## Sc interstitial in a-Si2N2O, charge +2, Fermi level at mid-gap, mean over cells' lowest sites
DD-PBE0 on r2SCAN geometries results
remark: not checked against measurements; a learned potential made the glass; charge or spin leaves the guest in some cells; the guest binds to a flaw of the glass in some cells; the glass settled further in some cells
solution energy (atomic Sc reference): -3.81 eV

## ordered Hf0.5Zr0.5O2 in Pc, #7, complex formed by Mg substituting for Hf and a missing O atom, on the O site with 2 Hf + 1 Zr neighbours at a mean 2.11 Å, net spin 1 μB at charge -1 and 0 μB at charge -2, in a metastable form at charge -2
DD-r2SCAN results
mass-weighted structural difference ΔQ = (Σ m_i ΔR_i²)^½ between charge states -1 and -2: 2.49 amu^½ Å
largest single-atom relaxation between charge states -1 and -2: 0.15 angstrom

## perovskite BaZrO3 supercell of 8 formula units with 1 Zr replaced by Zn and another 2 by Ta, lowest arrangement found, stress-free, space group P4/mmm
r2SCAN+rVV10 results
remark: not checked against measurements; its symmetry isn't settled
average Ba bond length: 2.934 angstrom
shortest Ba bond length: 2.854 angstrom
effective coordination number of Ba: 11.8
largest barium shift from the ideal position: 0.10 angstrom
average Zn bond length: 2.144 angstrom
shortest Zn bond length: 2.059 angstrom

## bare, unpassivated (10-10) GaN, surface N atom (bonded to 3 Ga, and to O of the adsorbate; 0.2 Å below the adsorbate-free surface's top heavy atom) beside adsorbed atomic O, coverage 1.01 per nm²
r2SCAN ΔSCF on r2SCAN+rVV10 geometries results
remark: its lab check passed, but had no case like this
N 1s core-level binding energy (CLBE, from the surface's pre-adsorption vacuum level, aligned to one measured peak): 402.65 eV
N 1s core-level shift with respect to the substrate line: 0.86 eV
ΔBE_initial(N 1s) vs. substrate peak: 0.41 eV
N 1s XPS shift due to final-state effects, measured from the substrate's own peak: 0.45 eV

## dissociation of adsorbed Ir(CH2CHCH2)(CO)3 into adsorbed Ir(CH2CCH2)(CO)3 and H on CO-precovered Ir(211) (7.7 CO per nm²), 1.82 nm² cell
harmonic transition-state theory on RPBE//rev-vdW-DF2 results
remark: may be too fast, as any rise to the separated fragments isn't counted
log10 of the reactive sticking probability at 300 °C, assuming no blocking by the layer: -18.0

## amorphous In-Ga-Zn oxide (In:Ga:Zn = 3:1:2), O atom (bonded to 4 In; 3.25 Å from the defect) at interstitial H (charge -1; as H on metal; nearest metals Zn at 1.7 Å, In at 1.8 Å, In at 2.8 Å, In at 2.8 Å and Ga at 3.4 Å)
LAK on r2SCAN geometries results
remark: such values missed their lab check; a learned potential made the glass; usually not the lowest form at this charge
electric quadrupole coupling constant C_Q of the O-17 nucleus: 1.39 MHz

## gaseous Ru(chd), name: (1,3-cyclohexadiene)ruthenium
binary-encounter-Bethe (BEB) theory on G0W0 levels//ωB97X-D3(BJ) results
remark: not checked against measurements
total electron-impact ionization cross section Q_ion(8 eV): 0.787 Å²
total electron-impact ionization cross section Q_ion(10 eV): 2.50 Å²
total electron-impact ionization cross section Q_ion(12 eV): 4.45 Å²
total electron-impact ionization cross section Q_ion(15 eV): 7.84 Å²
total electron-impact ionization cross section Q_ion(20 eV): 13.2 Å²
total electron-impact ionization cross section Q_ion(30 eV): 20.2 Å²

## zinc-blende ZnTe, zinc vacancies, charge -2, no free-carrier scattering, 1e20 defects/cm³
r2SCAN + T-matrix and Boltzmann transport results
remark: this method missed its lab check on dopants that give free carriers; the defect's scattering is probably a little low; a lower structure may have been missed; this charge state may not be the stable one
average rate of phonon scattering by defects at 0.5 THz: 0.29 ns⁻¹
average rate of phonon scattering by defects at 1 THz: 6.4 ns⁻¹
average rate of phonon scattering by defects at 1.5 THz: 32 ns⁻¹
average rate of phonon scattering by defects at 2 THz: 50 ns⁻¹

## amorphous oxide of In and Zn in the atomic ratio 1:3, O atom (bonded to 1 In and 3 Zn; 2.41 Å from the defect) at an O vacancy holding two H (charge 0; as two H on metals; the missing O was bonded to 3 In and 1 Zn; nearest metals In at 1.7 Å, Zn at 2.3 Å, In at 2.4 Å, In at 2.7 Å and In at 3.6 Å)
DFT (r2SCAN) results
remark: not checked against measurements; a learned potential made the glass; with the core hole its sign may differ
ΔE_B(O 1s, initial state) with respect to the pristine-film O average: -0.27 eV
initial-state O 1s core-level shift (CLS) from the same atom's binding energy in the pristine structure: -0.16 eV

## aluminum nitride (AlN) in P63mc, #186, Mg interstitial at a perfect basal screw dislocation, Burgers vector 1/3⟨11-20⟩, line along ⟨11-20⟩, core structure: shuffle set, in the middle of a six-membered ring, one defect per 12.4 Å of line
DFT (r2SCAN) results
remark: this method missed its lab check in Si; the core shifts or is rebuilt, so it depends on the defects' spacing
segregation energy to the dislocation with E_F at VBM + 0.28 eV, sign chosen so that positive means attraction: 1.51 eV
segregation energy to the dislocation with E_F at VBM + 4.6 eV, sign chosen so that positive means attraction: 6.22 eV

## the gas-phase dissociation Ni(OH)(dmamp)⁺ → Ni(OH) + dmamp⁺ (rearranged), dmamp: 1-dimethylamino-2-methyl-2-propoxo
ωB97M-V//ωB97X-D3(BJ) results
remark: not checked against measurements
D(0 K): 1.02 eV

## BeO in P63mc, wurtzite structure
DFT (r2SCAN) results
lattice constant a: 2.694 angstrom
length of lattice vector c: 4.376 angstrom